OH-terminated α-cristobalite SiO2(101), 4.9 single SiOH/nm², reaction O-Mo(NtBu)2(NMe2)* → O-Mo(NtBu)(NMe2)(NH)* + Me2C=CH2 (alkene elimination; following O-H* + Mo(NtBu)2(NMe2)2 → O-Mo(NtBu)2(NMe2)* + HNMe2; the grafted Mo is bonded to one O of the surface), cell cross-section 1.63 nm² parallel to the surface / ωB97M-V//r2SCAN+rVV10 (remark: not checked against measurements) / ΔE_rxn (separated products) 2.14 eV / ΔE_rxn (separated products, best site found) 1.28 eV / reaction energy, final state = products on the surface before desorption 1.57 eV / energy cost of desorbing the gaseous product from the surface 0.57 eV
the reaction cyclo[CH(SiH)CHCHCHCH]* → cyclo[CH(Si)CHCHCHCH]* + H* on Si-terminated MnP-type RhSi(011) (axes b < a < c) / harmonic transition-state theory on optB88-vdW//rev-vdW-DF2 (remark: the same calculation in rev-vdW-DF2 missed its lab check on barriers) / log₁₀ of the forward rate constant kf (s⁻¹) at 200 °C 8.8 / log₁₀ of the forward rate constant kf (s⁻¹) at 300 °C 9.6 / log₁₀ of the forward rate constant kf (s⁻¹) at 400 °C 10.2 / log10 kb (s⁻¹ per site, unit coverages) at 300 °C 11.7
CH2(ads) on Mo(321) / rev-vdW-DF2 / minimum bond length from adsorbed-species carbon to surface molybdenum 2.18 Å / minimum bond length from adsorbed-species hydrogen to surface molybdenum 2.06 Å / length of the longest C-H bond within the adsorbed species 1.15 Å
the gas-phase reaction SnCl2(NH2Me) → SnCl2 + MeNH2 / a collision-limit estimate on r2SCAN-D4//PBE0-D3(BJ) (remark: not checked against measurements) / upper bound on log10(k∞/s⁻¹) at 200 °C 6.0 / upper bound on log10(k∞/s⁻¹) at 300 °C 8.1 / upper bound on log10(k∞/s⁻¹) at 400 °C 9.5
the gas-phase dissociative electron attachment e⁻ + CoI3 → CoI2⁻ + I / B2GP-PLYP-D3(BJ)//ωB97X-D3(BJ) (remark: not checked against measurements) / thermochemical threshold at 0 K -2.09 eV
amorphous InGaZnO4 with 6.9×10¹⁴ OH/cm², reaction MoO2Cl2 → MoO2Cl* + Cl* at a full inhibitor layer of aniline (bound by aniline + OH* → C6H6N* + H2O; 4.3 per nm²), less one molecule per cell,, 1.16 nm² slab cell, gas phase at 10 Pa / transition-state theory on rev-vdW-DF2//r2SCAN+rVV10 (remark: not checked against measurements; one patch of a glass that a learned potential made; the slab has a lower form; with estimated vibrations) / log10 of the first-order rate constant for reaction of the adsorbed species, in s⁻¹, at 400 °C 5.1
non-crystalline In-Ga oxide of metal composition In:Ga = 1:1, In atom (neighbours O at 2.08, 2.13, 2.14, 2.17, 2.23 and 2.27 Å; nearest metal Ga at 2.98 Å; 3.66 Å from the defect) at an O vacancy (charge +2; the missing O was bonded to 2 In and 1 Ga; nearest metals In at 2.1 Å, In at 2.4 Å, Ga at 2.6 Å, Ga at 3.6 Å and In at 3.7 Å) / r²SCAN (remark: such values missed their lab check, which had only other elements; a learned potential made the glass; includes a lasting rearrangement of the glass) / quadrupole coupling constant C_Q of ¹¹⁵In -141 MHz / quadrupole asymmetry parameter η 0.42
adsorbed layer of SiH3 on Si-terminated TaSi2(10-12), 1.53 nm² of surface per periodic cell / rev-vdW-DF2 (remark: not checked against measurements; at best metastable in rev-vdW-DF2) / adsorbate formation energy averaged over the layer, 6.5 nm⁻², with chemical potentials set by SiH4(g) and H2(g) -0.67 eV
P21/c monoclinic phase of ZrO2 with Al dopants on 3.12% of cation sites and Ta co-dopants on 3.12%, cell and ions relaxed to zero stress, single Zr30AlTaO64 SQS cell / r²SCAN (remark: not checked against measurements) / average ion-clamped dielectric constant ε∞ 4.84
an isolated pair of neutral Co and Cu atoms, lowest electronic state found, head-on collision, by centre-of-mass energy / scalar-relativistic LDA (remark: not checked against measurements) / turning-point distance for a collision energy of 1 eV 1.608 Å / turning-point distance for a collision energy of 3 eV 1.530 Å / turning-point distance for a collision energy of 10 eV 1.371 Å / turning-point distance for a collision energy of 30 eV 1.174 Å / turning-point distance for a collision energy of 100 eV 0.948 Å / turning-point distance for a collision energy of 300 eV 0.734 Å
bare Cu(111) slab, F atom (bonded to C) of intact adsorbed CF, θ = 1.14 nm⁻² / RPBE ΔSCF on r2SCAN+rVV10 geometries (remark: not checked against measurements) / F 1s core-level shift (CLS) from F bound to H in gas-phase HF after conversion to the vacuum scale by adding the adsorbate-free surface's work function -3.73 eV
reaction of [WO2Cl(OH)2(H2O)]⁻ with Cl⁻ and H⁺ in water to give [WO2Cl2(OH)(H2O)]⁻ and H2O / PBE0-D3(BJ)/SMD//B3LYP-D4 with 12 explicit outer waters (remark: not checked against measurements, and ωB97M-V/SMD's mean absolute error on binding constants is 1.8 log units) / log_10 K (25 °C) -4.3
WCl5* → WCl4* + Cl* on Si-terminated tetragonal WSi2(112) with 14.5 preadsorbed Si atoms/nm², 1.24 nm² of surface per periodic cell / r2SCAN+rVV10//rev-vdW-DF2 (remark: this method puts whole depositions too far uphill; the surface itself rearranges; an adsorbed state may be short-lived; the search may have missed a lower arrangement of the layer) / reaction energy for separately adsorbed reactants and products -0.74 eV
single sulfur atom adsorbed on a suspended GaS monolayer / r2SCAN+rVV10 (remark: such values missed their lab check) / (2+/+) double donor level above the valence band -0.72 eV / (2+/+) double donor level below the conduction band 3.53 eV / ε(+2/+1) − E_vac -7.22 eV
TiN(001)/P4mm-BaTiO3(001)/TiN(001) capacitor under short-circuit boundary conditions, 16 cation planes thick, ending in TiO2 below and BaO above, rock-salt TiN strained to fit the film, abrupt single-domain model / TASK on r2SCAN+rVV10 geometries (remark: not checked against measurements; the electrode is strained by up to 6.1%; carriers spilled into the film in r2SCAN+rVV10, so barriers and fields reflect a pinned band edge, not the interface; rough, as the potential in the film isn't linear; such voltages were far off in lab checks, mostly with the wrong sign) / Vbi at D = 0 (top electron barrier minus bottom) -0.31 V
the reaction Rh(acac)* → Rh* + acac* on Rh(211), acac: acetylacetonate / harmonic transition-state theory on optB88-vdW//rev-vdW-DF2 (remark: the same calculation in rev-vdW-DF2 missed its lab check on barriers) / log₁₀ of the forward rate constant kf (s⁻¹) at 200 °C 7.9 / log₁₀ of the forward rate constant kf (s⁻¹) at 300 °C 8.8 / log₁₀ of the forward rate constant kf (s⁻¹) at 400 °C 9.4 / log10 kb (s⁻¹ per site, unit coverages) at 300 °C 8.5
(110) surface of niobium carrying 0.8 Cl per nm² on the terrace, etch step *NbCl3 + *Cl → NbCl4(g) (the Nb is an adatom, and takes Cl from the terrace), simulation cell with a 1.23 nm² cross-section parallel to the surface / rev-vdW-DF2//r2SCAN+rVV10 (remark: not checked against measurements; the open-shell product is less sure) / reaction energy including product desorption 5.71 eV / desorption energy of the gaseous reaction product 5.38 eV / E_des (from the most stable adsorbed form found) 5.55 eV
tetragonal (P42/nmc) phase of ZrO2 doped with Ga on 12.5% of cation sites, with 3.12% of the O sites vacant for charge compensation, Zr28Ga4O62 SQS supercell, one configuration, matched to the polar phase's (001) plane at -2% biaxial strain, own lowest-energy orientation / HSE06 on r2SCAN+rVV10 geometries (remark: not checked against measurements; the tetragonal cell is distorted, and is tetragonal only on average) / calculated band-gap energy (counting any defect levels) 5.35 eV
amorphous-phase La2Si2O7, reaction Si-O + H2O → Si-OH + H-O of one molecule with one Si-O bond, one site chosen for a low-lying TS, bond length 1.61 Å, attacked Si neighbors: 4 O, leaving O neighbors: 1 Si + 2 La, angles to the bond: 115°, 144° / r2SCAN+rVV10 (remark: not checked against measurements; a learned potential made the glass; other bonds change too; the search is unsure in glasses with a metal) / energy of the molecular precursor state relative to the gas-phase molecule plus the empty glass -0.48 eV
aqueous cleavage of the Si-O bond of Si(CH3)2(OSi(CH3)3)-OSi(CH3)3 by acid hydrolysis with H3O⁺, with 3 extra water molecules treated explicitly, 1 mol L⁻¹ etchant, direct pathway involving no adduct / ωB97M-V/SMD//B3LYP-D4 (remark: this method missed its lab check; the vibrations don't confirm a saddle; probably too high, as the hydronium must stay beside the bond) / in vacuo electronic energy contribution to the free energy of activation at 25 °C -32.4 kJ mol⁻¹ / ΔΔG‡_solv (continuum model, 25 °C) 53.7 kJ mol⁻¹ / contribution of the zero-point energy change to the free energy of activation at 25 °C 8.8 kJ mol⁻¹ / thermal enthalpy contribution to the Gibbs free energy of activation at 25 °C -1.6 kJ mol⁻¹ / contribution of the entropy of activation to ΔG‡ at 25 °C (−TΔS‡) 59.1 kJ mol⁻¹
gaseous C4H15O4Si4 (SMILES C[Si]1O[SiH](C)O[SiH](C)O[SiH](C)O1) / ωB97M-V//ωB97X-D3(BJ) (remark: not checked against measurements) / IP_ad 5.63 eV
amorphous oxide with a metal composition of In:Ga:Zn = 1:4:1, Ga atom (bonded to 5 O; 3.43 Å from the defect) at an O vacancy holding two H (charge +2; as one H on metal and a hydroxyl; the missing O was bonded to 1 In and 2 Ga; nearest metals Ga at 1.6 Å, Ga at 2.0 Å, In at 2.6 Å, Ga at 3.2 Å and Ga at 3.3 Å) / r²SCAN (remark: such values missed their lab check; a learned potential made the glass; the sign means little, as η is near 1) / ⁷¹Ga quadrupolar coupling constant C_Q -15.7 MHz / quadrupole asymmetry parameter η 0.95
bare Mo(110) versus amorphous SiO2 with 4.1 OH per nm², initial uptake of tricarbonyl(cycloheptatriene)molybdenum after the inhibitor pyridine (100 Pa; a layer with a one-molecule gap in each cell wherever it stays), precursor at 10 Pa / transition-state theory on optB88-vdW//r2SCAN+rVV10 (no better than guessing on published processes) (remark: r2SCAN+rVV10 missed its lab check on sticking probabilities; first steps on ideal surfaces, not a film's selectivity; one patch of a glass that a learned potential made; the limits are for a further step that takes 1 s or no time; the slab has a lower form; this approach missed its lab check on selectivity; uptake on Mo(110) is rough; uptake on SiO2 may be too low) / lower bound on the base-10 logarithm of the uptake rate on Mo(110) relative to SiO2 at 150 °C -16.1 / lower bound on the base-10 logarithm of the uptake rate on Mo(110) relative to SiO2 at 250 °C -11.6 / lower bound on the base-10 logarithm of the uptake rate on Mo(110) relative to SiO2 at 350 °C -10.1 / orders of magnitude by which uptake on Mo(110) is faster than on SiO2 at 150 °C, upper limit -12.4 / orders of magnitude by which uptake on Mo(110) is faster than on SiO2 at 250 °C, upper limit -8.0 / orders of magnitude by which uptake on Mo(110) is faster than on SiO2 at 350 °C, upper limit -4.9
Ta(NH3)Br4* → Ta(NH3)Br3* + Br* on the N-terminated ε-TaN(10-11) surface / optB88-vdW//rev-vdW-DF2 (remark: the same calculation in rev-vdW-DF2 missed its lab check) / ETS − EIS, with the adsorbed reactant as initial state 0.00 eV
bare Ru(0001) slab, N atom (bonded to 2 C and Ti) of intact adsorbed Ti(NMe2)4, θ = 0.99 nm⁻² / RPBE ΔSCF on r2SCAN+rVV10 geometries (remark: its lab check passed, but had no case like this; the hole is probably overscreened in this small cell; a charge-transfer final state, so the main line may lie higher) / BE(N 1s) relative to the Fermi edge with single-line experimental calibration 397.75 eV
atomic N adsorbed on chlorinated rutile TiO2(110), with 2.6 terminal Cl and 2.6 bridging Cl per nm², coverage 0.87 per nm², reacted: NCl (with Cl from the surface, on Ti) / ωB97M-V//r2SCAN+rVV10 (remark: not checked against measurements; depends on the slab's thickness; other products may be lower) / reactive adsorption energy relative to the gas-phase molecule (negative = exothermic) -1.69 eV
amorphous In-Ga-Zn oxide (In:Ga:Zn = 1:3:6), O atom (bonded to 4 Zn; 3.75 Å from the defect) at an O vacancy (charge +2; the missing O was bonded to 2 Ga and 2 Zn; nearest metals Zn at 2.4 Å, Ga at 2.4 Å, Zn at 2.5 Å, Ga at 3.0 Å and Zn at 3.1 Å) / HSE06 on r2SCAN geometries (remark: such values missed their lab check; a learned potential made the glass) / oxygen-17 quadrupolar coupling C_Q 2.44 MHz
CH3O/IrAl(110) with mixed Al/Ir termination / rev-vdW-DF2 / net adsorbate charge (Bader partitioning of the electron density) -0.80 e / adsorption-induced work function change at a coverage of one adsorbate per 1.02 nm² -0.62 eV / highest unscaled harmonic adsorbate frequency ω_max 3033 1/cm
interstitial C at the coincidence interface of C54 TiSi2(001) with Ru(0001), 1 solute atom per 0.79 nm², 1:3 surface cell match, 29.9° rotation, Ru strained by 2% and 1.4%, a < b < c setting / r²SCAN (remark: this method missed its lab check; an idealized interface, with no sites tried inside the Ru; the conductor would break within itself first) / Rice-Wang strengthening energy per solute atom (positive = strengthening, negative = embrittling), solute remaining on the TiSi2 surface -1.60 eV / change in work of separation per unit area, solute on the TiSi2 fracture surface -0.33 J/m²
amorphous SiO2 on an amorphous InGaZnO4 substrate (structural model 2), Si atom (bonded to 1 H at 1.47 Å and 3 O at 1.61 to 1.64 Å; bonded to the added H; 3.4 Å into the amorphous SiO2 from the interface) at an O vacancy with added H (charge +1; 2.8 Å into the amorphous SiO2 from the interface) in a stack / r2SCAN ΔSCF on HSE06 geometries (remark: atoms' shifts narrowly missed their lab check; one small model of the interface; atoms move off their sites; the frozen core made Si's shifts 12% too large in test molecules) / EB(Si 2p, with defect) − EB(Si 2p, same atom without defect) 0.92 eV
4H-SiC (space group P63mc), Se on C's site, 4H polytype, hexagonal (h) C site, charge +2, no free-carrier scattering, 1e20 defects/cm³ / r2SCAN + T-matrix and Boltzmann transport (remark: this method missed its lab check on dopants that give free carriers) / average phonon-defect relaxation rate 1/τ at 2 THz, mass mismatch only 0.47 ns⁻¹ / average phonon-defect relaxation rate 1/τ at 3 THz, mass mismatch only 3.1 ns⁻¹ / average phonon-defect relaxation rate 1/τ at 4 THz, mass mismatch only 15 ns⁻¹ / average phonon-defect relaxation rate 1/τ at 6 THz, mass mismatch only 250 ns⁻¹ / average phonon-defect relaxation rate 1/τ at 8 THz, mass mismatch only 110 ns⁻¹ / average phonon-defect relaxation rate 1/τ at 12 THz, mass mismatch only 65 ns⁻¹
AlH3(N(CH3)3) adsorbed on Al-terminated θ-CuAl2(001) precovered with 8.2 Cl per nm², 1.46 nm² of surface per periodic cell / optB88-vdW//rev-vdW-DF2 (remark: the same calculation in rev-vdW-DF2 missed its lab check on clean surfaces; the surface itself rearranges; it binds differently on the clean surface) / adsorption energy relative to that on the clean surface (positive = destabilized) -0.59 eV